DFT results

* Si–Si bond scission in Si(SiH3)(OH)2-SiH3 (Si cluster model) by aqueous HF in the presence of HCl, extra explicit H2O: 3, etchant: 1 mol/L, preassociated, mechanism: associative: ωB97M-V/SMD//B3LYP-D4 (remark: this method missed its lab check) electronic energy ΔE of the prereaction complex referenced to the free reactants -45.6 kJ mol⁻¹, electronic energy of TS1 (Si–F bond formation and H transfer) relative to the separated reactants -4.3 kJ mol⁻¹, E_elec rel. to isolated reactants (INT, adduct) -19.6 kJ mol⁻¹, electronic energy of the second transition state relative to the separated reactants (Si-Si breaks and 2 H transfers) 11.5 kJ/mol, ΔEel(separated reactants → product complex) -174.9 kJ mol⁻¹
* the aqueous oxidation of the Si-H bond of Si(OSiH3)2(SiH3)-H (a cluster model of silicon's native oxide) by HO2⁻, 3 further explicit waters, etchant at 1 mol/L, multistep oxidation: ωB97M-V/SMD//B3LYP-D4 (remark: this method missed its lab check) electronic energy ΔE of the prereaction complex referenced to the free reactants -27.3 kJ mol⁻¹, E_elec rel. to isolated reactants (INT, adduct) -83.3 kJ mol⁻¹, electronic energy of the second transition state relative to the separated reactants (H-O forms, Si-H breaks, O-O breaks and H transfer) -17.8 kJ/mol, ΔEel(separated reactants → product complex) -532.1 kJ mol⁻¹
* aqueous oxidation of the Si-Si bond of SiH-Si at a corner of a ten-atom cage cut from silicon and capped with H, as on a (111) face (a cluster model of silicon) by H2O2, one-step oxidation pathway at c_etchant = 1 M, model with 3 additional explicit H₂O: ωB97M-V/SMD//B3LYP-D4 (remark: this method missed its lab check) electronic energy ΔE of the prereaction complex referenced to the free reactants -23.7 kJ mol⁻¹, electronic energy of the transition state relative to the separated reactants (2 Si-O bonds form, Si-Si breaks and O-O breaks) 65.8 kJ/mol, ΔEel(separated reactants → product complex) -496.0 kJ mol⁻¹
* the aqueous cleavage of the Si-N bond of Si(NHSiH3)(OSiH3)(OH)-NHSiH3 (a cluster model of silicon oxynitride) by HF2⁻, 3 further explicit waters, etchant at 1 mol/L, associative path: ωB97M-V/SMD//B3LYP-D4 (remark: this method missed its lab check) electronic energy ΔE of the prereaction complex referenced to the free reactants -45.0 kJ mol⁻¹, Eel(TS1, Si-F formation) − Eel(separated reactants) -30.6 kJ mol⁻¹, electronic energy ΔE of the first intermediate (an adduct) with the separated reactants as zero -52.8 kJ mol⁻¹, Eel(TS2, 2 H transfers) − Eel(separated reactants) -38.8 kJ mol⁻¹, INT2 (adduct) electronic energy relative to infinitely separated reactants -80.1 kJ mol⁻¹, ΔE_elec of the adduct intermediate Int3 vs. separated reactants -80.3 kJ mol⁻¹
* oxidation of the Ga–As bond in the GaAs cluster model Ga(OH)2(H2O)-AsH2 by H2O2 in aqueous solution, stepwise oxidation mechanism, 3 additional explicit waters, etchant concentration 1 mol/L: ωB97M-V/SMD//B3LYP-D4 (remark: this method missed its lab check; includes the metal's uptake of water; the metal may hold too few waters) electronic energy ΔE of the prereaction complex referenced to the free reactants -74.1 kJ mol⁻¹, electronic energy of the first intermediate relative to the separated reactants (with the bond whole and no new group other than water on the metal after the oxidant has split) -313.9 kJ/mol, Eel(TS2, 2 H transfers) − Eel(separated reactants) -298.7 kJ mol⁻¹, electronic energy of the second intermediate relative to the separated reactants (with the bond whole and no new group other than water on the metal after the oxidant has split) -346.6 kJ/mol, electronic energy of the third transition state relative to the separated reactants (Ga-O forms and Ga-As breaks) -316.0 kJ/mol, ΔEel(separated reactants → product complex) -373.0 kJ mol⁻¹
* nucleophilic cleavage of the Ge–H bond in GeH(GeH3)2–H (a cluster model for Ge) by the F⁻ anion in aqueous media, reactants plus 2 explicit H2O, etchant conc. 1 M, direct non-adduct route: ωB97M-V/SMD//B3LYP-D4 (remark: this method missed its lab check) electronic energy ΔE of the prereaction complex referenced to the free reactants -19.7 kJ mol⁻¹, electronic energy of the transition state relative to the separated reactants (Ge-F forms, Ge-H breaks and H transfer) 119.5 kJ/mol, ΔEel(separated reactants → product complex) 10.6 kJ mol⁻¹
* Al-O cleavage by aqueous HO2⁻ (O-O bond preserved) in an Al(OH)2(H2O)-OAl(OH)2(H2O) cluster representing Al2O3, with 3 extra explicit water molecules and 1 M etchant, route where the new group first attaches to the metal: ωB97M-V/SMD//B3LYP-D4 (remark: this method missed its lab check; includes the metal's uptake of water; the metal may hold too few waters; forms with a further bridge, which can be much lower, were left out) electronic energy ΔE of the prereaction complex referenced to the free reactants -146.5 kJ mol⁻¹, Eel(TS1, Al-O formation) − Eel(separated reactants) -105.1 kJ mol⁻¹, relative electronic energy of IM1 with the bond uncleaved and a new non-water group on the metal center (separated reactants as zero) -103.6 kJ mol⁻¹, Eel(TS2, 2 H transfers) − Eel(separated reactants) -98.7 kJ mol⁻¹, electronic energy, with respect to the isolated reactants, of the second intermediate with the bond unbroken and a new group other than H2O bound to the metal centre -125.9 kJ mol⁻¹, E(TS3) − E(separated reactants) for the step with 3 H transfers -87.7 kJ mol⁻¹
* wet-etch step in which aqueous HF2⁻ breaks the Si-O bond of the SiO2 cluster model Si(OH)2F-OSi(OH)3, extra explicit waters: 3, etchant: 1 M, mechanism: associative: ωB97M-V/SMD//B3LYP-D4 (remark: this method missed its lab check) electronic energy ΔE of the prereaction complex referenced to the free reactants -87.2 kJ mol⁻¹, electronic energy of TS1 (Si–F bond formation and H transfer) relative to the separated reactants -59.3 kJ mol⁻¹, electronic energy ΔE of the first intermediate (an adduct) with the separated reactants as zero -85.9 kJ mol⁻¹, electronic energy ΔE of the second TS (transfer of H) measured from the separated reactants -63.5 kJ mol⁻¹, INT2 (adduct) electronic energy relative to infinitely separated reactants -61.7 kJ mol⁻¹, TS3 electronic energy (Si-O bond breaks, vs. free reactants) -54.0 kJ mol⁻¹
* cleavage of the Si–Si bond in the Si cluster model SiH2(SiH3)-SiH3 by NH3 in water, reactants plus 3 explicit H2O, etchant conc. 1 M, direct non-adduct route: ωB97M-V/SMD//B3LYP-D4 (remark: this method missed its lab check) electronic energy ΔE of the prereaction complex referenced to the free reactants -20.5 kJ mol⁻¹, electronic energy of the first transition state relative to the separated reactants (Si-N forms and Si-Si breaks) 80.6 kJ/mol, Eel(INT, bond broken, new group on the center) − Eel(separated reactants) 77.7 kJ mol⁻¹, Eel(TS2, 2 H transfers) − Eel(separated reactants) 102.9 kJ mol⁻¹, ΔEel(separated reactants → product complex) -78.3 kJ mol⁻¹
* Si–O bond-breaking reaction in H2SO4-assisted aqueous hydrolysis of a low-k organosilicate, modeled by the Si(CH3)(OH)2-OSiH3 cluster, extra explicit H2O: 3, etchant: 1 mol/L, preassociated, mechanism: associative: ωB97M-V/SMD//B3LYP-D4 (remark: this method missed its lab check) electronic energy ΔE of the prereaction complex referenced to the free reactants -41.9 kJ mol⁻¹, Eel(TS1, Si-O formation) − Eel(separated reactants) 3.2 kJ mol⁻¹, electronic energy ΔE of the first intermediate (an adduct) with the separated reactants as zero -1.4 kJ mol⁻¹, electronic energy ΔE of the second TS (transfer of H) measured from the separated reactants 13.0 kJ mol⁻¹, INT2 (adduct) electronic energy relative to infinitely separated reactants 7.2 kJ mol⁻¹, ΔE‡_elec (separated reactants → TS3, Si–O bond rupture with H transfer) 15.8 kJ mol⁻¹
* Si–O bond cleavage by aqueous OH⁻ at SiF2-O in the SiF2O(SiH2O)2 ring (a cluster model of strained SiO2), extra explicit waters: 3, etchant: 1 M, mechanism: associative: ωB97M-V/SMD//B3LYP-D4 (remark: this method missed its lab check) electronic energy ΔE of the prereaction complex referenced to the free reactants -33.7 kJ mol⁻¹, electronic energy of TS1 (Si–O bond formation and H transfer) relative to the separated reactants -31.5 kJ mol⁻¹, E_elec rel. to isolated reactants (INT, adduct) -130.6 kJ mol⁻¹, electronic energy of TS2 (Si-O bond cleavage) relative to the separated reactants -91.1 kJ mol⁻¹, ΔEel(separated reactants → product complex) -152.4 kJ mol⁻¹
* wet-etch step in which aqueous H2F3⁻ breaks the Si-O bond of the SiO2 cluster model Si(OH)2F-OSi(OH)3, extra explicit waters: 3, etchant: 1 M, mechanism: associative: ωB97M-V/SMD//B3LYP-D4 (remark: this method missed its lab check) electronic energy ΔE of the prereaction complex referenced to the free reactants -82.9 kJ mol⁻¹, electronic energy change from the isolated reactants to the first TS (silicon–fluorine bond formation and 2 hydrogen transfers) -63.6 kJ mol⁻¹, electronic energy ΔE of the first intermediate (an adduct) with the separated reactants as zero -86.8 kJ mol⁻¹, electronic energy ΔE of the second TS (transfer of H) measured from the separated reactants -63.3 kJ mol⁻¹, INT2 (adduct) electronic energy relative to infinitely separated reactants -69.7 kJ mol⁻¹, TS3 electronic energy (Si-O bond breaks, vs. free reactants) -64.9 kJ mol⁻¹